Calculated properties

| Formula | Space group | Method | Remark | Mixing energy relative to HgGa2Se2 and HgAl2Se2 in the C2/m structure [meV/atom] |
|---|---|---|---|---|
| HgAlGaSe2 | No. 12 | AM05 | doubtful: it includes the strain energy of another functional's geometry | -12.29 |